HfAg (space group Pmma) / PBEsol / Poisson's ratio νH in the Hill approximation 0.373 / vL (polycrystal) 3.685 km s⁻¹ / S-wave velocity of the polycrystalline material 1.660 km s⁻¹ / Debye temperature derived from elastic moduli 209.9 K
barium aluminum tantalate (Ba2AlTaO6) (space group Fm-3m) / PBEsol / Poisson's ratio νH in the Hill approximation 0.252 / vL (polycrystal) 6.405 km s⁻¹ / S-wave velocity of the polycrystalline material 3.690 km s⁻¹ / Debye temperature derived from elastic moduli 525.5 K
MgScPtRh (space group F-43m) / HSE06 / Poisson's ratio νH in the Hill approximation 0.363
CaGe3S4 (space group Pm) / r2SCAN+rVV10 / Poisson's ratio νH in the Hill approximation 0.233 / vL (polycrystal) 4.671 km s⁻¹ / S-wave velocity of the polycrystalline material 2.756 km s⁻¹ / Debye temperature derived from elastic moduli 331.1 K
rocksalt indium phosphide (space group Fm-3m) / PET-OMAD-S (machine-learned potential) / Poisson's ratio νH in the Hill approximation 0.296 / vL (polycrystal) 4.689 km s⁻¹ / S-wave velocity of the polycrystalline material 2.523 km s⁻¹ / Debye temperature derived from elastic moduli 307.1 K; vs measured: InP (F-43m): Poisson's ratio 0.36, transverse speed of sound 3.1 km/s; InP (zincblende, F-43m): longitudinal speed of sound 5.13 km/s (300 K), Debye temperature 321 K (300 K)
Zr3AlC (space group Pm-3m) / PBEsol / Poisson's ratio νH in the Hill approximation 0.254 / vL (polycrystal) 6.702 km s⁻¹ / S-wave velocity of the polycrystalline material 3.849 km s⁻¹ / Debye temperature derived from elastic moduli 485.6 K
NaLi2N (space group I-4m2) / PBEsol (remark: doubtful) / Poisson's ratio νH in the Hill approximation 0.316
HfSb2 (space group I4/mcm) / PBEsol / Poisson's ratio νH in the Hill approximation 0.267 / vL (polycrystal) 4.139 km s⁻¹ / S-wave velocity of the polycrystalline material 2.334 km s⁻¹ / Debye temperature derived from elastic moduli 271.4 K
K4AuCl3 (space group Pm-3m) / LDA / Poisson's ratio νH in the Hill approximation 0.298 / vL (polycrystal) 3.298 km s⁻¹ / S-wave velocity of the polycrystalline material 1.768 km s⁻¹ / Debye temperature derived from elastic moduli 190.8 K
TiCuAl6 (space group Fm-3m) / HSE03 / Poisson's ratio νH in the Hill approximation 0.256 / vL (polycrystal) 7.119 km s⁻¹ / S-wave velocity of the polycrystalline material 4.077 km s⁻¹ / Debye temperature derived from elastic moduli 542.8 K
MgHfRuPt (space group F-43m) / HSE06 / Poisson's ratio νH in the Hill approximation 0.265 / vL (polycrystal) 4.956 km s⁻¹ / S-wave velocity of the polycrystalline material 2.804 km s⁻¹ / Debye temperature derived from elastic moduli 367.7 K
FrKTiCl6 (space group F-43m) / HSE06 / Poisson's ratio νH in the Hill approximation 0.407 / vL (polycrystal) 2.031 km s⁻¹ / S-wave velocity of the polycrystalline material 0.804 km s⁻¹ / Debye temperature derived from elastic moduli 86.52 K
MgZr3C (space group Pm-3m) / LDA / Poisson's ratio νH in the Hill approximation 0.230 / vL (polycrystal) 6.693 km s⁻¹ / S-wave velocity of the polycrystalline material 3.962 km s⁻¹ / Debye temperature derived from elastic moduli 493.7 K
cubic CaNbO3 / HSE06 / Poisson's ratio νH in the Hill approximation 0.333 / vL (polycrystal) 7.931 km s⁻¹ / S-wave velocity of the polycrystalline material 3.971 km s⁻¹ / Debye temperature derived from elastic moduli 569.3 K
CoPtCu (space group Imm2) / PBEsol / Poisson's ratio νH in the Hill approximation 0.321 / vL (polycrystal) 4.938 km s⁻¹ / S-wave velocity of the polycrystalline material 2.534 km s⁻¹ / Debye temperature derived from elastic moduli 364.6 K
HfZr2Cu (space group P4/mmm) / PBEsol / Poisson's ratio νH in the Hill approximation 0.315 / vL (polycrystal) 4.457 km s⁻¹ / S-wave velocity of the polycrystalline material 2.318 km s⁻¹ / Debye temperature derived from elastic moduli 287.8 K